[r2SCAN+U] Ti₂CrO₅(010) slab [P1̄], terminated by Cr₂O₂ over O, from the bulk band edges: ionization potential = 3.97 eV
[r2SCAN+rVV10] GaLaSrS₄(011) slab [P2₁/m], terminated by S over Sr, from the bulk band edges: ionization potential = 5.04 eV
[HSE] LiSbF₆(101̄4) slab [R3̄], terminated by F over F, from the bulk band edges: ionization potential = 12.42 eV
[HSE] SrGa2O4 [Ama2], (010) surface, ending in Ga2O2 over O, from the bulk band edges: ionization potential = 8.00 eV
[HSE] IrF4 [Fdd2], (110) surface, ending in half a plane of F over half a plane of F and F, from the bulk band edges: ionization potential = 8.99 eV
[HSE] FeLa₆Ge₂S₁₄(101̄0) slab [P3], terminated by S over S, La, GeS, LaS, S, La, S, S and Fe, from the bulk band edges: ionization potential = 6.05 eV
[r²SCAN] LaMnN2 [Pmmn], (101) surface, ending in La over MnN, from the bulk band edges (remark: The ionisation energy lies outside the usual range, so it may be wrong): ionization potential = 1.78 eV
[HSE] SrCaZn2F8 [I-4], (101) surface, ending in CaF over F, from the bulk band edges: ionization potential = 8.62 eV